Calculated properties

When WTi3C (space group Pm-3m) is calculated with r2SCAN, the magnetic moment per atom is 0.00 μB/atom.